Simulation summary

Ag3 Au1 Hf2 (space group P4mm) by PET-OMat-S (machine-learned potential) → V/N 18.8 Å^3/atom
Ge1 Si3 (space group I-42d), +3% axial strain in the [100] direction by DFT (r2SCAN) → V/N 21.0 Å^3/atom
Sc2AgGa3 (space group P3m1) by DFT-PBEsol → V/N 17.9 Å^3/atom
HfSeH2 (space group R3m) by DFT (r2SCAN) → V/N 12.0 Å^3/atom